Computed values

the reaction chain-C6* → CCCCC* + C* on Al/Sc-terminated Al3Sc(111), chain-C6: a chain of bare carbon atoms
functional: optB88-vdW//rev-vdW-DF2
remark: not checked against measurements; an adsorbed atom has sunk below the surface
ΔrE for separately adsorbed species: -0.45 eV